| formula | space group | system | method | remark | result |
|---|---|---|---|---|---|
| FeAsO₄ (100) surface | No. 31 | 5.8 Å film | PBEsol+DMFT | not the ground state | max. long-lived d moment (PM state) 4.717 μB; instantaneous d-shell moment (maximum over sites) 4.744 μB |
| Hf₆GaP₂ | No. 189 | - | DFT (r2SCAN) | - | atomic volume 18.5 Å^3/atom |
| PtAgO2 | P2/m | - | WC | - | computed band gap 0.29 eV |
| RbK₂Bi | No. 187 | Ba replacing K (Ba_K) (next to 3 Bi and 6 K), 1 in 12 | AM05 | doubtful | net magnetic moment of the simulation cell (spin only) 0.000 μB; largest single-site spin moment (m_max) 0.000 μB |
| Ba₃Hf₂BiO₉ | No. 147 | Eu replacing Ba (Eu_Ba) (site 2 of 2), 1 in 9 | DFT-PBEsol | doubtful: the result may have an error that comes from the set-up or the analysis | average bond length at the dopant site (12 nearest neighbors) 2.928 Å |
| Pd5Au4Ag2 | P-1 | Li substituting for Ag, 1 in 6 | hybrid DFT (HSE06) | doubtful: it includes the strain energy of another functional's geometry | substitutional energy -1.03 eV |
| Pt₂Ni₅ | No. 12 | - | DFT-PBEsol | - | electronic DOS in a window of about ±0.2 eV centered on the Fermi energy 1.514 states/eV per atom; spin polarisation in the vicinity of the Fermi level -67.86 %; Voigt–Reuss–Hill shear modulus 98.17 GPa; Hill-averaged Young's modulus 259.5 GPa; largest single-site spin moment (m_max) 0.723 μB; ν (Hill average) 0.322 |
| Ti₂Nb₂GaC₃ | No. 194 | - | BEEF-vdW | - | electronic DOS in a window of about ±0.4 eV centered on the Fermi energy 0.456 states/eV per atom |
| HfVGe | No. 129 | - | DFT (r2SCAN) | - | length of lattice vector a 3.682 Å; c-axis lattice parameter 7.255 Å; volumetric mass density 10.20 g/cm3; average nearest-neighbour interatomic distance 2.629 Å; minimum interatomic distance 2.578 Å |
| chalcopyrite AgAlSe2 | I-42d | Cr substituting for Ag, 1 in 10 | hybrid DFT (HSE06) | - | computed energy of the lowest unoccupied state relative to the highest occupied state 1.020 eV; net magnetic moment of the simulation cell (spin only) 5 μB; largest single-site spin moment (m_max) 4.244 μB |
| Mg₂NbN₃ | No. 15 | - | optB88-vdW | - | atomic volume 12.6 Å^3/atom |
| SrMgSi (100) surface | No. 62 | 15.5 Å film | DFT (LDA) | doubtful: it includes the strain energy of another functional's geometry | surface energy per unit area 1.19 J m-2 |
| TaMoIr2 | P4/mmm | Pt substituting for Ir, 1 in 16 | DFT-PBEsol | - | electronic DOS in a window of about ±0.4 eV centered on the Fermi energy 0.736 states/eV per atom |
| InTe-II | - | - | LAK | doubtful: the k-mesh, or the interpolation on it, may be too coarse | electronic DOS in a window of about ±0.4 eV centered on the Fermi energy 0.475 states/eV per atom |
| K₂IrO₄ (001) surface | No. 12 | 17.4 Å film | DFT-PBEsol | - | surface energy per unit area 0.38 J m-2 |
| SrGe₂O₅ | No. 2 | Al replacing Ge (Al_Ge) (site 1 of 3), 1 in 8 | r2SCAN50 | - | computed largest Eg near the Fermi energy 4.435 eV; computed energy of the lowest unoccupied state relative to the highest occupied state 1.943 eV; net magnetic moment of the simulation cell (spin only) 1 μB; largest single-site spin moment (m_max) 0.416 μB |
| Tl₂TcF₆ | No. 164 | - | DFT-PBEsol | doubtful: the average over energy may be far from the value at the Fermi level itself, and can even change the other way | electronic DOS in a window of about ±0.4 eV centered on the Fermi energy 0.924 states/eV per atom |
| BiLaO₃ | No. 161 | - | DFT-PBEsol | - | atomic volume 16.6 Å^3/atom |
| Mg₅Rh₄Ga₂ | No. 2 | neutral vacancy on the Ga sublattice (V_Ga), 33-atom cell | DFT (r2SCAN) | - | electronic DOS in a window of about ±0.4 eV centered on the Fermi energy 0.305 states/eV per atom |
| SrCaI₄ | No. 10 | Te replacing I (Te_I) (next to 1 Ca and 2 Sr), 1 in 16 | PET-OMat-S (machine-learned potential) | doubtful: it includes the strain energy of another functional's geometry | substitutional energy 2.21 eV |
| Ti6In2N | P-3m1 | (10-10) surface, 10.2 Å film | DFT (LDA) | - | electronic DOS in a window of about ±0.2 eV centered on the Fermi energy 1.490 states/eV per atom |
| Ta₅W₄Pt (110) surface | No. 123 | 9.1 Å film | hybrid DFT (HSE06) | - | electron work function 4.83 eV |
| VNbO₄ | No. 35 | - | GAM | doubtful: it includes the strain energy of another functional's geometry | ΔHf -2.04 eV/atom |
| Si₆CGe₅ | No. 6 | - | DFT (r2SCAN) | - | electronic DOS in a window of about ±0.4 eV centered on the Fermi energy 0.061 states/eV per atom |